Cu2CdGeSe3S (010) [Cm] (terminated by half a layer of CuSe over CdGeSeS, from the bulk band edges) was studied in HSE06, where its ionization energy equals 5.99 eV.
Within r²SCAN, the (1-10) surface of Na2ZrGe2O7 [P-1] (ending in O over O, from the bulk band edges) is found to have an ionization energy of 6.44 eV.
A (0001) slab of magnesium bismuth antimonide (Mg3BiSb) [P3m1] (terminated by half a layer of Mg over Bi, from the bulk band edges) was studied in r²SCAN+rVV10, where its ionization energy equals 3.75 eV.
A (100) slab of K2PtBr4 (potassium bromoplatinite) [P4/mmm] (terminated by half a layer of K over 2 Br, from the bulk band edges) was studied in HSE06, where its ionization energy equals 5.21 eV.
The (001) surface of CuAu-I ordered InGaAs2 [P-4m2] (ending in half a plane of Ga over As, from the bulk band edges) was studied in r²SCAN+rVV10, where its ionization energy equals 4.88 eV.
Within HSE06, K4B10O15(OH)4 (100) [C2/c] (terminated by H over half a layer of O, B, K, half a layer of O, O and O, from the bulk band edges) is found to have an ionization energy of 6.48 eV.
Within HSE06, ordered Ga0.5Al1.5O3 (10-11) [R-3] (terminated by GaO over O, from the bulk band edges) is found to have an ionization energy of 7.95 eV.
The (010) surface of PbAl2O4 [Ama2] (ending in 2 Al over 3 O, from the bulk band edges) was studied in r²SCAN, where its ionization energy equals 7.08 eV.
Within HSE06, the (0001) surface of Ba5Er2Al2ZrO13 [P63/mmc] (ending in Al over 3 O, from the bulk band edges) (remark: 4f levels left out) is found to have an ionization energy of 5.49 eV.
SrTeO3·H2O (010) [P2_1/c] (terminated by O over Te, from the bulk band edges) was studied in HSE06, where its ionization energy equals 7.24 eV.
CsTaB2O6 (110) [Pmn2_1] (terminated by O (out of BO2) over BO (out of BO2) and 2 O, from the bulk band edges) was studied in r²SCAN, where its ionization energy equals 6.03 eV.
rhombohedral lanthanum cobalt manganese oxide (11-20) (terminated by O over O and O, from the bulk band edges) was studied in HSE06, where its ionization energy equals 6.19 eV.
A (211) slab of copper indium oxide (Cu2InO4) [I4_1/a] (terminated by O over O and InO, from the bulk band edges) was studied in r²SCAN, where its ionization energy equals 5.72 eV.
ZnAlPS (11-20) [R3m] (terminated by ZnAlPS over ZnAlPS, from the bulk band edges) was studied in HSE06, where its ionization energy equals 6.32 eV.
Within r²SCAN+U, a (103) slab of magnesium nickel oxide (MgNi2O3) [Immm] (terminated by MgNi2O3 over MgNi2O3, from the bulk band edges) is found to have an ionization energy of 5.18 eV.
ordered InTe0.5Se0.5 (0001) [P-6m2] (terminated by Se over In, from the bulk band edges) was studied in r²SCAN+rVV10, where its ionization energy equals 5.24 eV.
Within r²SCAN, a (01-12) slab of barium strontium tantalum oxide (Ba3SrTa2O9) [P-3m1] (terminated by half a layer of O over Ta, from the bulk band edges) is found to have an ionization energy of 5.49 eV.
Sr2Fe2OSe2F2 (103) [I4/mmm] (terminated by half a layer of FeO over Se, from the bulk band edges) was studied in HSE06, where its ionization energy equals 5.31 eV.
The (101) surface of Ga2SbP [I-42d] (ending in half a plane of Sb over Ga, from the bulk band edges) was studied in r²SCAN, where its ionization energy equals 4.69 eV.
Within HSE06, BeGeN2 (010) [Pna2_1] (terminated by BeGeN2 over BeGeN2, from the bulk band edges) is found to have an ionization energy of 6.88 eV.
Cu2ZnSiSe2S2 (110) [C2] (terminated by half a layer of Zn over Se, from the bulk band edges) was studied in r²SCAN, where its ionization energy equals 4.99 eV.
The (101) surface of TiO(SO4)·H2O [P212121] (ending in half a plane of O over 2 O and O, from the bulk band edges) was studied in HSE06, where its ionization energy equals 9.03 eV.
Within HSE06, a (12-1) slab of Mn2O(BO3) [P2_1/c] (terminated by O over O, O and 2 O, from the bulk band edges) is found to have an ionization energy of 5.89 eV.
Within r²SCAN, a (001) slab of CaBiO(PO4) [P-1] (terminated by O over Bi, from the bulk band edges) is found to have an ionization energy of 5.95 eV.
Within r²SCAN+rVV10, a (100) slab of TiSe3 (titanium triselenide) [P2_1/m] (terminated by Se over Ti, from the bulk band edges) is found to have an ionization energy of 4.76 eV.
WP3O9 (10-1) [Cc] (terminated by P over O, from the bulk band edges) was studied in HSE06, where its ionization energy equals 5.06 eV.
Within HSE06, a (010) slab of calcium zirconium sulfide (Ca2ZrS4) [Pbam] (terminated by Ca over S, from the bulk band edges) is found to have an ionization energy of 5.99 eV.
Within r²SCAN+rVV10, a (001) slab of indium selenide (InSe2) [C2/m] (terminated by Se over In, from the bulk band edges) is found to have an ionization energy of 5.85 eV.
Within HSE06, a (001) slab of magnesium cadmium zinc selenide (MgCd2ZnSe4) [I-4] (terminated by Cd (out of MgCd) over 2 Se, from the bulk band edges) is found to have an ionization energy of 6.06 eV.
A (011) slab of zinc nickel oxide (Zn2Ni11O13) [Immm] (terminated by half a layer of Ni over O, Ni, O, Zn, O, Ni, O, Ni, O, Ni, O and Ni, from the bulk band edges) was studied in r²SCAN+U, where its ionization energy equals 5.29 eV.
Within r²SCAN, a (11-20) slab of magnesium scandium tin oxide (MgSc2SnO6) [R3] (terminated by O over 2 O, from the bulk band edges) is found to have an ionization energy of 7.65 eV.
Within r²SCAN, a (100) slab of K2CdPb intermetallic [Cmcm] (terminated by K over CdPb, from the bulk band edges) is found to have an ionization energy of 2.01 eV.